DFT results

Calculations on oxygen interstitial close to the amorphous Al2O3/amorphous InGaZnO4 interface (2.3 Å from interface 1 in a-InGaZnO4, bonded to 2 O for q = +2 and to 2 Ga + 1 Zn for q = -2) with hybrid DFT (HSE06) (remark: one site in one model; a metastable level; includes a wider rearrangement of the stack; the defect moves or rebonds away from this site; not converged with the cell's size; this method missed its lab check; includes rebonding) yield a vertical CTL (-1 → -2) referenced to the VBM of a-InGaZnO4 of 2.99 eV, an E_rel (q: -1 → -2, after the vertical transition) of 1.47 eV, a vertical CTL (-2 → -1) referenced to the VBM of a-InGaZnO4 of 0.37 eV, an E_rel (q: -2 → -1, after the vertical transition) of 1.14 eV and an offset ΔQ of the potential energy minima in the configuration coordinate diagram, -1/-2 of 3.6 amu^½ Å.